Crystal, Case, Theory, Result
CH3COOH* on bare Cu₂O(111), "molecular adsorption, coverage 0.81 nm⁻²", r2SCAN+rVV10, "min. d(O–Cu), adsorbate O to surface Cu 1.85 Å; minimum H···O distance of the O–H···O hydrogen bonds donated by the adsorbate 1.44 Å; largest O-H bond length change, adsorbed minus free molecule 0.087 Å; largest C-O bond length change, adsorbed minus free molecule -0.065 Å; largest change in carbon-carbon bond length on adsorption -0.004 Å"
atomic oxygen adsorbed on the clean (100) facet of Cu, surface coverage 0.99 /nm², vdW-DF2, "min. d(O–Cu), adsorbate O to surface Cu 2.04 Å"